compound  theory  result
Mo Σ3(111) grain boundary with S substituted at the loose site and a vacancy at the tight site (2× supercell)  PET-MAD (a learned potential)  segregation energy per defect -2.20 eV; excess volume 0.517 Å
substitutional arsenic impurity at the a-Ti0.62(Si,Ge)0.38-on-Si0.5Ge0.5 contact (sample 1, atomic plane 3, Si site 2, first shell of 2 Ge and 2 Si)  r2SCAN (VASP, unrelaxed)  segregation energy from the bulk -0.712 eV; shift of the electron barrier -0.518 eV
substitutional Se on Si site 11 (7 Ti and 2 Si neighbors) in the film of the amorphous Ti0.50Si0.50/Si contact (sample 28)  PET-MAD (a learned potential, unrelaxed)  segregation energy from the bulk -0.708 eV
silicon contacted by amorphous Ti0.33Si0.67 (sample 4) with S in place of Si at site 1 of plane 1 (4 neighboring Si atoms)  r2SCAN (VASP, relaxed)  segregation energy from the bulk -2.18 eV; shift of the electron barrier -0.427 eV; volume added by the dopant -7.06 Å³